compound; space group; system; functional; remark; ΔE_sub [eV]
Ag₂CuAsO₄; P1, #1; point defect Cl(O) (site 3 of 4), 1 out of 16; r2SCAN+rVV10; doubtful: it includes the strain energy of another functional's geometry; 1.04
YCuSi; P6₃/mmc, #194; point defect Al(Si), 1 out of 8; r2SCAN+SOC; doubtful: it includes the strain energy of another functional's geometry; 1.12
Mg₄LaY; F-43m, #216; point defect In(Mg), 1 out of 32; DFT-HSE06; -; -0.93
Zr₃Ti₃Sn₂Si; P-62m, #189; point defect Hf(Zr), 1 out of 9; GAM; doubtful: it includes the strain energy of another functional's geometry; 0.21
Zn₃Ta₂O₈; C2/c, #15; point defect P(O) (site 4 of 4), 1 out of 16; DFT-PBEsol; -; 5.43
Fe₄Al₃B₂; P4/mmm, #123; point defect Pt(Fe) (14-fold site), 1 out of 16; BEEF-vdW; doubtful: it includes the strain energy of another functional's geometry; -0.02
ScNbPd₆; P4/mmm, #123; point defect Pt(Pd) (next to 4 Nb and 8 Pd), 1 out of 24; MACE-MPA-0 (machine-learned potential); -; -0.40
CaCo₂Ga₃; Cmcm, #63; point defect Cd(Ga) (9-fold site), 1 out of 12; SevenNet-0 (machine-learned potential); -; 1.29
Na₂Ga₂GeS₆; Fdd2, #43; point defect Pb(Ge), 1 out of 4; r2SCAN+rVV10; doubtful: it includes the strain energy of another functional's geometry; 1.32
Sb₃Se₄; R-3m, #166; point defect P(Se) (3-fold site), 1 out of 16; DFT-r2SCAN; doubtful: it includes the strain energy of another functional's geometry; 0.20
ScNi₂Ge₂; I4/mmm, #139; point defect Y(Sc), 1 out of 5; PET-OMat-S (machine-learned potential); -; -0.52
AgAlGeSe₄; I-4, #82; point defect As(Se), 1 out of 20; DFT-HSE06; -; 1.68
Hf₅Ti₂C₇; C2/m, #12; point defect Si(C) (site 2 of 4), 1 out of 21; r2SCAN+SOC; doubtful: it includes the strain energy of another functional's geometry; 3.56
InGa₇Te₄S₄; P3m1, #156; point defect I(Te) (site 2 of 4), 1 out of 12; DFT (LDA); doubtful: it includes the strain energy of another functional's geometry; 0.27
Mn₂NiO₈; -; point defect Tc(Mn) in a sheet, 1 out of 6; DFT-HSE06; -; -3.62
Ga₄Al₄PAs₇; R3, #146; point defect Ge(Al) (site 2 of 2), 1 out of 8; DFT (LDA); doubtful: it includes the strain energy of another functional's geometry; 1.26
Ca₄Zn₃Sn; R-3m, #166; point defect Au(Zn) (8-fold site), 1 out of 12; r2SCAN+SOC; -; -1.20
NaTl₂AlF₆; Fm-3m, #225; point defect Hg(Tl), 1 out of 8; DFT-HSE06; -; 2.42
ZnSiO₃ ilmenite; -; point defect Se(Zn), 1 out of 8; DFT-r2SCAN; -; 6.26
ScAgGa; P31m, #157; point defect Cu(Ag) (next to 3 Ga and 6 Sc), 1 out of 9; BEEF-vdW; -; -0.23
BaZnPb; P63/mmc; Cu substituting for Zn, 1 in 8; optB88-vdW; doubtful: it includes the strain energy of another functional's geometry; 0.69
YTlSSe; P63mc; Te substituting for Se, 1 in 8; r2SCAN+rVV10; doubtful: it includes the strain energy of another functional's geometry; 0.88
orthorhombic CaTiO3; Pnma; Bi substituting for Ti, 1 in 8; DFT-PBEsol; doubtful; 8.02
rhombohedral Al4C3; R-3m; W substituting for Al (4-fold site), 1 in 28; DFT-r2SCAN; -; 4.14